Calculated properties

Crystal	Symmetry	System	Functional	Result
NiZnInP	P3m1	-	DFT-PBE	density of states within about 0.2 eV of the Fermi level 0.403 states/eV per atom; mean Fermi velocity 7.026 10⁵ m/s
B5N2P3	No. 44	+3% biaxial strain parallel to (010)	DFT-PBEsol	energy relative to the unstrained cell 25.68 meV/atom; mean in-plane stress, positive in tension 14.46 GPa
Sr2HfSnO6 (strontium hafnium tin oxide)	No. 87	-	DFT-PBE	volume 13.8 Å³/atom
ordered Hf0.5Zr0.5O2	No. 7	+2% biaxial strain parallel to (100)	DFT-PBEsol	volume 11.8 Å³/atom
Zr2Ti2Hf3Si5	C2	at 3 GPa	DFT (r2SCAN)	lattice constant a 9.473 Å; lattice constant b 8.457 Å; lattice constant c 5.160 Å; density 7.666 g/cm³; mean distance to the nearest neighbour 2.704 Å; shortest distance from Si to its first shell of neighbours 2.642 Å
W4MoN5	P-6m2	+0.5% uniaxial strain along [0001]	MACE-MPA-0 (machine-learned potential)	energy relative to the unstrained cell 0.647 meV/atom; uniaxial stress, positive in tension 4.164 GPa
rutile GeO2	P42/mnm	+2% uniaxial strain along [100], other dimensions held	rigid-ion Morse (force field)	energy relative to the unstrained cell 4.893 meV/atom; uniaxial stress, positive in tension 8.153 GPa
ordered SbAsSe1.5Te1.5	No. 6	-2.4% [100] uniaxial strain	PET-OMAD-S+D3(BJ) (machine-learned potential)	energy relative to the unstrained cell 1.709 meV/atom; uniaxial stress, positive in tension -0.889 GPa
ordered PtGe0.5Si0.5	No. 26	under +1.12% shear between [001] and [100]	DFT-PBE	calculated band gap 0.00 eV
Fe2IrNi3B6 (iron iridium nickel boride)	No. 38	-	DFT-PBE	net magnetic moment 0.23 μB/atom
intermetallic TaMo	No. 65	-	DFT-PBE	longest distance from Mo to its first shell of neighbours 2.840 Å
Mo4SSe4Te3	P3m1	+3% biaxial strain in the (0001) plane	r²SCAN+rVV10	lowest optical phonon at the zone centre (negative if imaginary) 15.68 cm⁻¹
YSc5N6	Pmmm	-2% biaxial strain in the (001) plane	DFT (r2SCAN)	volume 11.7 Å³/atom
ordered CdS0.75Te0.25	No. 156	-	DFT (LDA)	volume 25.8 Å³/atom
CaAl2HfO6 (calcium aluminum hafnium oxide)	No. 155	at a pressure of 10 GPa	DFT-PBE	volume 9.6 Å³/atom
α-SnO	P4/nmm	-	DFT (LDA)	density of states at the Fermi level 0.072 states/eV per atom